Calculations on AgZnNiF6 (space group C2/c, monoclinic) with r²SCAN+U yield a one-dimensional r.m.s. amplitude of vibration of silver atoms at 0 K of 0.038 angstrom, a one-dimensional r.m.s. amplitude of vibration of zinc atoms at 0 K of 0.044 angstrom, a one-dimensional r.m.s. amplitude of vibration of nickel atoms at 0 K of 0.042 angstrom and a one-dimensional r.m.s. amplitude of vibration of fluorine atoms at 0 K of 0.064 angstrom. Calculations on La3ScO6 (space group Cmc21, orthorhombic) with r²SCAN yield a one-dimensional r.m.s. amplitude of vibration of lanthanum atoms at 0 K of 0.033 angstrom, a one-dimensional r.m.s. amplitude of vibration of scandium atoms at 0 K of 0.042 angstrom and a one-dimensional r.m.s. amplitude of vibration of oxygen atoms at 0 K of 0.061 angstrom. With r²SCAN, we obtain for Ca4Nb2O9 (space group P21/c, monoclinic) a one-dimensional r.m.s. amplitude of vibration of calcium atoms at 0 K of 0.049 angstrom, a one-dimensional r.m.s. amplitude of vibration of niobium atoms at 0 K of 0.033 angstrom and a one-dimensional r.m.s. amplitude of vibration of oxygen atoms at 0 K of 0.059 angstrom. With r²SCAN, we obtain for Ta5Ge3 (space group I4/mcm, tetragonal) a one-dimensional r.m.s. amplitude of vibration of tantalum atoms at 0 K of 0.028 angstrom and a one-dimensional r.m.s. amplitude of vibration of germanium atoms at 0 K of 0.036 angstrom.